SnRh2Ti (I4/mmm, No. 139); PBEsol; bulk modulus 207 GPa
Ga2B3P5 (Imm2, No. 44); PBEsol; bulk modulus 123 GPa
AuNaP2 (Cm, No. 8); MACE-MPA-0 (machine-learned potential); bulk modulus 38 GPa
P2Se3 (P-3m1); rev-vdW-DF2; bulk modulus 41 GPa
SnRhMnTi (F-43m, No. 216); PBEsol; bulk modulus 204 GPa
Li2BaI4 (C2/m); PET-OMat-S (machine-learned potential); bulk modulus 7 GPa
YScInAl (P4mm); PBEsol; bulk modulus 71 GPa
ZnTa4C2S (P-6m2, No. 187); PBEsol; bulk modulus 205 GPa
Zr2As (P-62m, No. 189); PET-MAD-S 1.6 (machine-learned potential); bulk modulus 120 GPa
Ni4PdCr (F-43m, No. 216); PET-OMat-S (machine-learned potential) (remark: not the ground state); bulk modulus 168 GPa
Ca4P2IBr (P2/m, No. 10); PBEsol+SOC; bulk modulus 37 GPa
AgAu (P-6m2, No. 187); r²SCAN; bulk modulus 127 GPa
CsNaCdO2 (C2/m); MACE-MPA-0 (machine-learned potential); bulk modulus 37 GPa
Mg2Cd3S3Se2 (R3m, No. 160); PBEsol; bulk modulus 56 GPa
InVO2 (R-3m); PBEsol; bulk modulus 105 GPa
GaPdRuTi (I-4m2, No. 119); HSE06; bulk modulus 208 GPa
ScHfAl4 (F-43m); vdW-DF-cx; bulk modulus 108 GPa
Ba2Mn2FeCoP4 (C222); HSE06; bulk modulus 90 GPa
NiScLiGe (F-43m, No. 216); PBEsol; bulk modulus 111 GPa
Bi2GaIn (Pmm2, No. 25); PBEsol; bulk modulus 49 GPa
InKRb2I3Br (Pm, No. 6); PET-OMat-S (machine-learned potential); bulk modulus 10 GPa
AgBO2 (silver metaborate) (C2/m, No. 12); MACE-MPA-0 (machine-learned potential); bulk modulus 54 GPa
MgLi2Br2Cl2 (Cmmm, No. 65); PET-OMat-S (machine-learned potential); bulk modulus 23 GPa
TiTaC (P31m, No. 157); SevenNet-0 (machine-learned potential); bulk modulus 223 GPa
AgCuLa4Mg6 (Fmm2, No. 42); PBEsol; bulk modulus 40 GPa
ZnMgGe2O6 (R3, No. 146); PET-OMAD-S (machine-learned potential); bulk modulus 175 GPa
Co2PtAl3 (P4/mmm); HSE06; bulk modulus 203 GPa
InSbSSe2 (P3m1, No. 156); LDA; bulk modulus 41 GPa
Bi2CaO6 (P-31m, No. 162); r²SCAN; bulk modulus 91 GPa
Al3PAs2 (I-4m2, No. 119); GFN1-xTB (tight binding); bulk modulus 68 GPa
ZrSc4Mg3 (P4/mmm, No. 123); PBEsol; bulk modulus 55 GPa
CsAg2RhF6 (R-3); PBEsol; bulk modulus 41 GPa